DFT results

1. ZnCo [Pm-3m]: PET-OMat-S (machine-learned potential) formation energy from the elements 0.0 eV/atom
2. monoclinic Ta₃PtSi₄ [Pm]: vdW-DF-cx (remark: doubtful: it includes the strain energy of another functional's geometry) formation energy from the elements -0.3 eV/atom
3. tetragonal Ag₃Al [I4/mmm]: revTPSS (remark: doubtful: it includes the strain energy of another functional's geometry) formation energy from the elements -0.1 eV/atom
4. tetragonal Pt₂Cu₂Al [I4/mmm]: PBEsol (remark: doubtful: it includes the strain energy of another functional's geometry) formation energy from the elements -0.5 eV/atom
5. tetragonal Cr₃Ni₂Ge [I-42d]: PBE formation energy from the elements 0.1 eV/atom
6. hexagonal ScBN₂ [P-62m]: LDA formation energy from the elements -1.2 eV/atom
7. InAgO [Cmme]: r2SCAN formation energy from the elements -0.4 eV/atom
8. orthorhombic HfGe₂NbO₈ [C222]: PBE formation energy from the elements -2.2 eV/atom
9. hexagonal HfN [P6₃/mmc]: LAK formation energy from the elements -1.8 eV/atom; vs experiment: HfN (B1, Fm-3m): formation enthalpy = -88.2 kcal/mol (298 K)
10. monoclinic ordered Al₀.₅In₀.₅N [C2/m]: SevenNet-0 (machine-learned potential) formation energy from the elements -0.3 eV/atom
11. Mo2SSe2Te [P-3m1]: PBEsol (remark: doubtful: it includes the strain energy of another functional's geometry) formation energy from the elements -0.6 eV/atom
12. HfZr3S8, sheet: PET-OMat-S+D3(BJ) (machine-learned potential) formation energy from the elements -1.6 eV/atom